First-principles data

With DFT-LDA, we obtain for rhombohedral F6GaV [No. 148] (+1.5% (0001) biaxial strain) (remark: doubtful: it relaxed to a cell whose proportions differ from the given one's by over 8%) a lowest zone-center optical phonon frequency (negative if imaginary) of 171.5 cm^-1.
Calculations on cubic FeLu3Sb [No. 221] with DFT (PBEsol) (remark: doubtful) yield a lowest zone-center optical phonon frequency (negative if imaginary) of 48.04 cm^-1.
Calculations on SnSi7 [Pmm2] (at 1 GPa) with r2SCAN meta-GGA yield a lowest zone-center optical phonon frequency (negative if imaginary) of 86.17 cm^-1, a mean κ_lat (T = 300 K) of 45.64 W/m·K and a directionally averaged lattice thermal conductivity at 300 K without isotope scattering of 49.54 W/m·K.
With HISS, we obtain for hexagonal Ga2Pt3Sr [No. 191] a lowest zone-center optical phonon frequency (negative if imaginary) of 49.57 cm^-1.
Calculations on tetragonal As2In4PSb [No. 82] (+2% (001) biaxial strain) with r2SCAN meta-GGA yield a lowest zone-center optical phonon frequency (negative if imaginary) of 54.01 cm^-1.
With r2SCAN meta-GGA, we obtain for Sc2SnP [Cmcm] (on the lattice of Sc2GaP) a lowest zone-center optical phonon frequency (negative if imaginary) of 70.78 cm^-1.
Calculations on CuIn3N2S2 [P-4m2] with r2SCAN meta-GGA yield a lowest zone-center optical phonon frequency (negative if imaginary) of 62.54 cm^-1.
With r2SCAN meta-GGA, we obtain for tetragonal Sb4SnTl2Zn [No. 121] a lowest zone-center optical phonon frequency (negative if imaginary) of 31.58 cm^-1.
With DFT (PBEsol), we obtain for cubic CuGaPdZn [No. 216] a lowest zone-center optical phonon frequency (negative if imaginary) of 122.4 cm^-1.
Calculations on trigonal AgH6K2Rh [No. 164] (in the Rb2AgRhH6 lattice) with DFT (PBEsol) yield a lowest zone-center optical phonon frequency (negative if imaginary) of -28.46 cm^-1.
Calculations on monoclinic Hf3Se4Te2 [No. 12] (-1.5% (100) biaxial strain) with rVV10 yield a lowest zone-center optical phonon frequency (negative if imaginary) of 48.26 cm^-1.
With MACE-MPA-0 (machine-learned potential), we obtain for tetragonal Al6LuTi [No. 123] a lowest zone-center optical phonon frequency (negative if imaginary) of 123.7 cm^-1.
Calculations on rhombohedral Cu2SrZn [No. 166] with DFT (PBEsol) yield a lowest zone-center optical phonon frequency (negative if imaginary) of 70.42 cm^-1, an e-ph resistivity at 300 K (I ∥ ab) of 7.488 uOhm cm, a phonon resistivity ρph parallel to c at T = 300 K of 25.29 uOhm cm, an e-ph coupling constant of 0.340 and a conduction-electron mean free path at 300 K of 11.65 nm.
Calculations on tetragonal Cu2Se4ZnZr [No. 121] with r2SCAN meta-GGA yield a lowest zone-center optical phonon frequency (negative if imaginary) of 52.62 cm^-1.
Calculations on orthorhombic B4Rh2Ta [No. 71] (uniaxial strain ∥ [001]: -1.5%) with DFT (PBEsol) yield a lowest zone-center optical phonon frequency (negative if imaginary) of 113.9 cm^-1.
Calculations on cubic CoMn [No. 221] (+3.6% equibiaxial strain in (110), other strain components zero) with HSE06 hybrid DFT (remark: doubtful) yield a lowest zone-center optical phonon frequency (negative if imaginary) of 205.5 cm^-1.
With MACE-MPA-0 (machine-learned potential), we obtain for rhombohedral As4B4InN [No. 160] (+1.2% (10-10) biaxial strain) a lowest zone-center optical phonon frequency (negative if imaginary) of 46.24 cm^-1.
With r2SCAN meta-GGA, we obtain for monoclinic Cd2PbSe4Zn [No. 6] (+2.4% equibiaxial strain in (001), other strain components zero) a lowest zone-center optical phonon frequency (negative if imaginary) of 25.01 cm^-1.
Calculations on monoclinic Co2Fe3 [No. 12] (+2.4% equibiaxial strain in (001), other strain components zero) with r2SCAN meta-GGA yield a lowest zone-center optical phonon frequency (negative if imaginary) of 158.1 cm^-1.
With DFT (PBEsol), we obtain for tetragonal Ga2LiRbS4 [No. 82] (+3% equibiaxial strain in (100), other strain components zero) a lowest zone-center optical phonon frequency (negative if imaginary) of -44.68 cm^-1.
Calculations on tetragonal MgSc2Se4 [No. 121] (in the MgAl2Se4 lattice) with DFT-LDA yield a lowest zone-center optical phonon frequency (negative if imaginary) of 42.17 cm^-1, an orientationally averaged electronic relative permittivity εr,∞ of 6.904, a zero-frequency electronic refractive index (directional average) of 2.627 and a Δn (ne − no) of -0.038.
Calculations on BaIrGe [P4/nmm] (-3% biaxial strain in the (001) plane) with SevenNet-0 (machine-learned potential) yield a lowest zone-center optical phonon frequency (negative if imaginary) of 33.32 cm^-1.
With r2SCAN meta-GGA, we obtain for rhombohedral Al2Ga5P3Sb4 [No. 160] (+3% (0001) biaxial strain) a lowest zone-center optical phonon frequency (negative if imaginary) of 31.71 cm^-1.
Calculations on CsCl-type RuSi [No. 221] ([110], [001] shear strain component = +2.25%) with DFT (PBEsol) yield a lowest zone-center optical phonon frequency (negative if imaginary) of 212.7 cm^-1.
With PET-MAD-S 1.6 (machine-learned potential), we obtain for trigonal AgAl3Cu2 [No. 164] a lowest zone-center optical phonon frequency (negative if imaginary) of 76.91 cm^-1.
Calculations on triclinic Br2I4InNa2Sc [No. 2] with DFT (PBEsol) yield a lowest zone-center optical phonon frequency (negative if imaginary) of 32.00 cm^-1, an orientationally averaged electronic relative permittivity εr,∞ of 4.858 and a zero-frequency electronic refractive index (directional average) of 2.204.
With optB88-vdW, we obtain for cubic Cu3Si [No. 221] a lowest zone-center optical phonon frequency (negative if imaginary) of 123.8 cm^-1.
Calculations on orthorhombic Ni3Si2Y [No. 65] with DFT (PBEsol) yield a lowest zone-center optical phonon frequency (negative if imaginary) of 146.1 cm^-1, an e-ph coupling constant of 0.338 and a conduction-electron mean free path at 300 K of 6.602 nm.
Calculations on tetragonal AsCl4FFr2O [No. 107] ([001] axis strained by -2.4%, remaining dimensions unchanged) with PET-MAD-S 1.6 (machine-learned potential) yield a lowest zone-center optical phonon frequency (negative if imaginary) of -66.05 cm^-1.
With PET-OMAD-S (machine-learned potential), we obtain for triclinic Br3Rb [No. 2] (in the KBr3 lattice) a lowest zone-center optical phonon frequency (negative if imaginary) of 16.66 cm^-1.
With r2SCAN meta-GGA, we obtain for PtAu2 [C2/m] (-1.2% uniaxial strain along [100]) a lowest zone-center optical phonon frequency (negative if imaginary) of 72.23 cm^-1.
With PET-OMat-S (machine-learned potential), we obtain for rhombohedral H6LuRh [No. 166] a lowest zone-center optical phonon frequency (negative if imaginary) of -66.47 cm^-1.